Calculated properties

r²SCAN gives LaZn2Sb2 (space group No. 63) a formation energy of -0.6 eV per atom.

r²SCAN+rVV10 predicts that NbTeSe2 (space group No. 10) has a states at the Fermi level per eV per atom of its element (Nb 4d) of 1.01, a states at the Fermi level per eV per atom of its element (Te 5s) of 0.014, a states at the Fermi level per eV per atom of its element (Te 5p) of 0.59 and a states at the Fermi level per eV per atom of its element (Se 4p) of 0.20.

r²SCAN gives Ba2Ag3ZnAl4 (space group No. 115) a resistivity times mean free path along worst axis of 25.4 ×10⁻¹⁶ Ω m².

r²SCAN+U shifted to the HSE06 gap gives RbSr2CoO4 (space group Cmcm) a refractive index at long wavelengths of 1.83, an electronic permittivity of 3.36, a refractive index at 589 nm of 1.89, a birefringence at long wavelengths of 0.113, a birefringence at 589 nm of 0.140 and a Abbe number of 19.